First-principles data

Task: estimate the transition-state theory on optB88-vdW//r2SCAN+rVV10 result for the reaction MoCl5 → MoCl4* + Cl* at a full inhibitor layer of imidazole (bound by imidazole → C3H3N2* + ½ H2; 5.9 per nm²) on bare Mo(110) surface (1.54 nm² cell, gas at 10 Pa) (remark: not checked against measurements; each molecule is taken to wait as the bound ion; the adsorbed precursor is ionized, so this holds only at about one per cell; the product can fall back, so it assumes a further step that takes 1 s; with estimated vibrations).
Answer: log10 of the net turnover frequency in s⁻¹ at 250 °C, neglecting competing reactions -8.0, log10 of the net turnover frequency in s⁻¹ at 400 °C, neglecting competing reactions -6.4 and log10 of the net turnover frequency in s⁻¹ at 550 °C, neglecting competing reactions -5.5

Task: estimate the HSE06 (partly with r2SCAN force constants) + T-matrix and Boltzmann transport result for a Mg interstitial in ZnInGaO4 (R3m) (ordered model, charge +2, no free-carrier scattering, averaged over directions) (remark: the same calculation in r2SCAN missed its lab check on dopants that give free carriers; the defect's scattering is probably a little low; the real, disordered material conducts heat much less well).
Answer: defect density required to reduce the lattice thermal conductivity by 10% at 300 K 3.2e+19 cm^-3 and defect density required to reduce the lattice thermal conductivity by 50% at 300 K 8e+20 cm^-3

Task: estimate the HSE06 on r2SCAN+rVV10 geometries result for t-Hf0.5Zr0.5O2:Ca (P42/nmc) with 3.12% Ca on the cation sublattice and 1.56% charge-compensating V_O on the O sublattice (clamped to the polar phase's (001) plane at 0% biaxial strain, in its own lowest orientation, one quasi-random Zr16Hf15CaO63 cell) (remark: not checked against measurements).
Answer: calculated band gap (counting any defect levels) 5.57 eV

Q: What does ωB97M-V//r2SCAN+rVV10 give for the reaction O-H* + HfI4 → O-HfI3* + HI at a full inhibitor layer of butanethiol (bound by BuSH + OH* → C4H9S* + H2O; 3.3 per nm²) on amorphous HfO2 with 6.7 OH/nm² (1.19 nm² cell) (remark: not checked against measurements; one patch of a glass that a learned potential made)?
A: The TS energy relative to separated reactants is -0.03 eV, the reaction barrier from the adsorbed state is 1.53 eV, the E_TS(inhibited) − E_TS(uninhibited), each at its best site is 2.23 eV, the reaction energy with the products still adsorbed, referenced to the separated reactants is -0.20 eV and the reaction energy between isolated reactants and isolated products is 0.02 eV.

Task: estimate the RPA@r2SCAN on r2SCAN+rVV10 geometries result for P21/c ZrO2 (clamped to the polar phase's (001) plane at -1% biaxial strain, in its own lowest orientation) (remark: not checked against measurements).
Answer: total energy relative to the ferroelectric orthorhombic (Pca2_1) film -30.2 meV per formula unit

Task: estimate the r2SCAN+rVV10 result for F2 on the bare ruthenium (0001) surface (coverage 0.99 per nm², reacted: split into 2 × F (on Ru), 1 F-F bond opened) (remark: this method missed its lab check).
Answer: E_ads for reactive adsorption from the gas phase (negative if exothermic) -6.69 eV

Q: What does rev-vdW-DF2 give for atomic O on the Ni-terminated δ-Ni2Si(100) surface (axes b < a < c, the most weakly bound atom of an adsorbed layer of 5.7 O atoms/nm² (3 per cell), with the others left on the surface, most stable site) (remark: metastable, as a structure with a displaced host atom lies lower)?
A: The O vib. freq. (fixed host, min. of 3 modes) is 134 cm-1, the second lowest of the three O normal-mode frequencies in a rigid host is 422 cm-1 and the wavenumber ν̃ of the highest of three localised oxygen vibrations in a static lattice is 719 cm-1.

Task: estimate the r²SCAN result for cleavage through a sheet of interstitial H in the (111) plane of Si (Fd-3m) (1.95 H per nm² or 1 per 4 primitive cells of the plane, neutral cell, cut between atomic planes 2.36 Å apart, with H on the relaxed surface after cleaving) (remark: may be of another magnetic state; may depend on the slab's thickness; on a k-mesh that may miss the band edges).
Answer: calculated energy gap of the slab with surface states taken into account 0.21 eV